Calculated properties

interstitial O in amorphous In-Zn oxide (In:Zn = 1:1) by HSE06 (relaxed in HSE06) (remark: a learned potential made the glass; not checked against measurements, and a related check on crystals missed) -> standard deviation over sites of the effective correlation energy U 0.30 eV